First-principles data

NiRh5Zn6 (Immm) | r2SCAN | net spin moment 0.00 μ_B/atom
FeSiB (Cmcm) | r2SCAN | net spin moment 0.83 μ_B/atom
Tl6TeO12 (R-3) | r2SCAN | volumetric mass density 9.91 g cm⁻³ | decomposition energy (negative if stable) -26 meV per atom | E_coh 3.46 eV per atom
PdSO3 (P21/m) | vdW-DF3-opt2 | average volume per atom 14.4 A^3/atom
In4Co2Zr4Mg (P2/m), ISPIN = 1 | r2SCAN | ΔH_f -0.34 eV per atom
Ga3Fe2Mn4(0001) surface (P-3m1) | r2SCAN | surface energy 1.44 J/m²
YSbS4 (P-1) | r²SCAN+rVV10 | mass fraction released as S in the first step 4.7 %
Y2CaO4 (Fd-3m) | HSE06 with spin-orbit coupling | minimum direct gap minus fundamental gap from HSE06 with spin-orbit coupling 0.11 eV | SOC-induced band gap narrowing (HSE06) 0.00 eV
P2Cl4(010) surface (P21/c) | r²SCAN+rVV10 | surface energy 0.11 J/m²
ordered GaSn0.5Ge0.5S3(111) surface (Fdd2) | r²SCAN+rVV10 (remark: may be polar) | surface energy 0.49 J/m²
ordered Ba0.75Sr0.25TiO3 (I4mm) | r2SCAN | volumetric mass density 5.77 g cm⁻³ | decomposition energy (negative if stable) 6 meV per atom | E_coh 6.45 eV per atom
Sc5Se2(311) surface (C2/c) | r2SCAN | surface energy 1.05 J/m²